Calculated properties

r2SCAN meta-GGA predicts that In substituting for Ge in Ti5Ge3 (P-31m) (1 in 18) has a lattice parameter along the a axis of 7.572 Å, a cell parameter along the c axis of 5.214 Å, an average of the 11 shortest interatomic distances from the doping site of 2.831 Å and a volume change per atom of 1.064 %.
r2SCAN meta-GGA predicts that LaNi2Ga (R-3m) has a lattice parameter along the a axis of 4.170 Å, a cell parameter along the c axis of 14.51 Å, a calculated density of 7.436 g/cm^3, an average nearest-neighbor distance of 2.538 Å and a shortest interatomic contact of 2.442 Å.
r2SCAN meta-GGA predicts that Hf substituting for Sc (14-fold site) in Mg4Sc3Ag (P4/mmm) (1 in 12) has a lattice parameter along the a axis of 3.491 Å, a cell parameter along the c axis of 14.29 Å, an average of the 14 shortest interatomic distances from the doping site of 3.268 Å and a volume change per atom of -0.703 %.
r2SCAN meta-GGA predicts that AgCu2BiF8 (I-4) has a lattice parameter along the a axis of 5.608 Å and a cell parameter along the c axis of 10.28 Å.
r2SCAN meta-GGA gives Ga6AlPAs6 (R3m) a lattice parameter along the a axis of 3.987 Å and a cell parameter along the c axis of 68.36 Å.
r2SCAN meta-GGA gives sodium substituting for zinc in chalcopyrite ZnGeAs2 (I-42d) (1-in-8 replacement) a lattice parameter along the a axis of 5.708 Å, a cell parameter along the c axis of 11.29 Å, an average of the 4 shortest interatomic distances from the doping site of 2.648 Å and a volume change per atom of 1.985 %.
r2SCAN meta-GGA predicts that bromine substituting for iodine in gamma-Ag3SI (1-in-9 replacement) has a lattice parameter along the a axis of 6.902 Å, a cell parameter along the c axis of 8.543 Å, an average of the 6 shortest interatomic distances from the doping site of 3.060 Å and a volume change per atom of -0.551 %.
rVV10 predicts that Cr substituting for Mo (next to 3 S and 3 Se) in TaMoS3Se (P1) (1 in 4) has a lattice parameter along the a axis of 3.328 Å, a lattice parameter b of 5.756 Å, a cell parameter along the c axis of 12.87 Å, an average of the 6 shortest interatomic distances from the doping site of 2.458 Å and a volume change per atom of -0.646 %.
r2SCAN meta-GGA predicts that bismuth substituting for tin (next to 1 Ge and 3 Sn) in Sn5Ge2Si5 (Pm) (1-in-10 replacement) has a lattice parameter along the a axis of 7.352 Å, a lattice parameter b of 4.210 Å, a cell parameter along the c axis of 10.37 Å, an average of the 4 shortest interatomic distances from the doping site of 2.821 Å and a volume change per atom of 1.105 %.
r2SCAN meta-GGA gives cesium substituting for potassium in K2HfNbO6 (Fm-3m) (1-in-8 replacement) a lattice parameter along the a axis of 8.174 Å, an average of the 12 shortest interatomic distances from the doping site of 2.949 Å and a volume change per atom of 1.067 %.
r2SCAN meta-GGA predicts that Bi substituting for W in WGe2 (I4/mmm) (1 in 9) has a lattice parameter along the a axis of 3.381 Å, a cell parameter along the c axis of 8.351 Å, an average of the 10 shortest interatomic distances from the doping site of 2.891 Å and a volume change per atom of 5.616 %.
r2SCAN meta-GGA predicts that arsenic substituting for antimony (next to 3 Al and 1 Ga) in ordered Ga0.625Al0.375Sb (Cmm2) (1-in-16 replacement) has a lattice parameter along the a axis of 8.665 Å, a lattice parameter b of 8.666 Å, a cell parameter along the c axis of 12.20 Å, an average of the 4 shortest interatomic distances from the doping site of 2.515 Å and a volume change per atom of -1.523 %.
r2SCAN meta-GGA predicts that Au3Ag2 (P4/m) has a lattice parameter along the a axis of 6.489 Å and a cell parameter along the c axis of 4.129 Å.
GGA-PBEsol predicts that a (110) film of ScCuSe2 (≈11-Å-thick layer, indices in the ordered crystal's lattice basis) has a lattice parameter along the a axis of 6.596 Å, a lattice parameter b of 7.284 Å, an average nearest-neighbor distance of 2.408 Å and a vertical distance between the top and bottom atoms of 10.41 Å.
r2SCAN meta-GGA gives germanium substituting for phosphorus (next to 4 Al) in ordered In1.5Al1.5N2P (P1) (1-in-4 replacement) a lattice parameter along the a axis of 3.430 Å, a lattice parameter b of 5.939 Å, a cell parameter along the c axis of 9.566 Å, an average of the 4 shortest interatomic distances from the doping site of 2.438 Å and a volume change per atom of 0.886 %.
r2SCAN meta-GGA gives indium substituting for zinc in chalcopyrite-type ZnGeP2 (1-in-10 replacement) a lattice parameter along the a axis of 5.471 Å, a cell parameter along the c axis of 10.80 Å, an average of the 4 shortest interatomic distances from the doping site of 2.525 Å and a volume change per atom of 1.591 %.